Calculated properties

| Formula | Space group | Method | Shear modulus [GPa] | Elastic modulus [GPa] |
|---|---|---|---|---|
| B16Co5 | Pmma | r2SCAN | 187 | 457 |
| K3LiNa2P18 | P1 | r2SCAN | 7 | 19 |